Simulation summary

Calculations on carbon replacing oxygen neighboring carbon replacing oxygen (C_O–C_O) in sapphire (Al2O3) (charge 0, spin 1, about C1 symmetry, nucleus: Al with 5 O at 1.86 to 2.02 Å and 1 C at 2.05 Å, 2.95 Å from the atom with the most spin) with r²SCAN on HSE06 geometries yield a quadrupole coupling constant CQ(²⁷Al) of -4.99 MHz and a spin-up minus spin-down electron count in the atom's Voronoi cell of 0.080 electrons.
Calculations on Ag on Al's site in wurtzite AlN (space group P63mc) (charge +1, spin 3/2, about C3v symmetry, nucleus: Al with 4 N at 1.88 to 1.89 Å, 3.14 Å from the atom with the most spin, mean of 3 alike) with HSE06 yield a quadrupole coupling constant CQ(²⁷Al) of 3.24 MHz, an electric field gradient asymmetry parameter of 0.05, a spin-up minus spin-down electron count in the atom's Voronoi cell of 0.001 electrons, a s contribution to the site's PAW-sphere spin magnetisation of -0.001 electrons, a l = 1 component of the spin population in the atom's PAW sphere of -0.002 electrons and an integrated d spin density inside the atomic PAW sphere of 0.003 electrons.